{"formula": "Th₂CeO₆", "sg": "Immm, no. 71", "case": "-1.6% uniaxial deformation along [001]", "xc": "r²SCAN", "theoretical lowest direct bandgap [eV]": 2.206}
{"formula": "Ti₈CN₃", "sg": "C222, no. 21", "case": "under biaxial strain of +3.6% in the (001) plane", "xc": "LDA", "volume [Å³ per atom]": 12.8}
{"formula": "InLu₃O₆", "sg": "Pm, no. 6", "xc": "SevenNet-0 (machine-learned potential)", "ΔHf [eV atom⁻¹]": -3.10}
{"formula": "PbFCl-type zirconium oxysulfide", "case": "under biaxial strain of +2% in the (001) plane", "xc": "GGA-PBE", "remark": "without LO-TO splitting", "maximum zone-center phonon frequency (no LO-TO splitting) [cm⁻¹]": 525}